DFT results

At the DFT (PBE) level, a neutral vacancy on the Mg sublattice (site 5 of 7) in Mg14ZnAl intermetallic in Amm2 (32-atom simulation cell, with respect to the elemental phases) (remark: doubtful) shows a formation energy of 0.80 eV.